DFT results

[r²SCAN with HSE06 band edges] ZrVSi–InAlAs2(110) interface (remark: this method failed its lab check): electron barrier = 0.54 eV, hole barrier = 0.82 eV
[r²SCAN with HSE06 band edges] crystalline AlTi electrode on HfO2, interfacial oxygen 2 nm⁻² (remark: a learned potential made the glass; doubtful): hole barrier = 4.279 eV